r²SCAN+rVV10 predicts that MoF6 adsorbed on a full inhibitor layer of (dimethylamino)trimethylsilane (bound by SiMe3(NMe2) → SiC5H14N* + ½ H2; 2.0 per nm²) on clean W(110) (1.48 nm² supercell) has a shortest distance from the molecule's F to the surface's W of 2.07 Å, a height of the precursor's Mo above the undisturbed layer's top heavy atom of -0.6 Å and a net Bader charge of the adsorbed molecule of -1.55 e.